First-principles data

We ran DFT-PBEsol on AlAgTi₆ [P6̄m2, #187] (remark: without LO-TO splitting) and found that its highest zone-center phonon is 306 cm⁻¹. When AuRb₂As [Cmcm, #63] (in the unit cell of Cs₂AuAs) is calculated with PET-OMAD-S+D3(BJ) (machine-learned potential) (remark: doubtful: it relaxed to a cell whose proportions differ from the given one's by over 8%; without LO-TO splitting), the highest zone-center phonon is 206 cm⁻¹. When Ti4Ta4CrMo [P-1] (-2.4% biaxial strain in the (001) plane) is calculated with DFT-r2SCAN (remark: without LO-TO splitting), the highest zone-center phonon is 259 cm⁻¹. When In2AlP2Sb [P3m1] is calculated with DFT-HSE06 (remark: without LO-TO splitting), the highest zone-center phonon is 360 cm⁻¹. We ran DFT-PBEsol on CdNa₂Cl₄ [Cmmm, #65] (remark: without LO-TO splitting) and found that its highest zone-center phonon is 216 cm⁻¹. When Au₂ScHgSi₂ [P6̄m2, #187] (biaxially strained by +1.5% in the (0001) plane) is calculated with DFT-PBEsol (remark: without LO-TO splitting), the highest zone-center phonon is 314 cm⁻¹. We ran DFT-HSE06 on ZnTiZr [I4mm, #107] (remark: without LO-TO splitting) and found that its highest zone-center phonon is 261 cm⁻¹. We ran DFT-PBEsol on PdNbGe [P6̄2m, #189] (remark: without LO-TO splitting) and found that its highest zone-center phonon is 262 cm⁻¹.